First-principles data

According to DFT (r2SCAN), PbSnTe2 (P4/mmm, No. 123) (-1.5% (001) biaxial strain) has a strain energy per atom of 6.482 meV atom⁻¹ and a mean biaxial stress (tension positive) of -2.128 GPa.